Computed values

## YScTa2O8 in P2, No. 3
r²SCAN results
remark: doubtful
mh* (harmonic average over directions): 2.798 m₀